Computed values

Compound, Space group, Case, Functional, Result
NiMgO₂, I4₁/amd, -, DFT-r2SCAN, TN 168 K; mean-field ordering temperature 435 K; Weiss temperature θW -383 K
Mg4Nb2O9, P-3c1, "Nb on Mg's site, site 4d at 1/3 2/3 0.31, in the growth that favours it most", r2SCAN with HSE06 band edges, midgap formation energy -2.12 eV
CrO₃, P2₁/c, -, r2SCAN+rVV10, "single-axis rms displacement u_rms (Cr, 298 K) 0.157 angstrom; single-axis rms displacement u_rms (O, 298 K) 0.189 angstrom"
IrRh₂O₆, P4₂/mnm, -, DFT-r2SCAN, Ir-site Vzz -23.8 ×10²¹ V/m²; ηQ(Ir) 0.13; magnitude of CQ(Ir) 470 MHz; highest Ir NQR frequency 236 MHz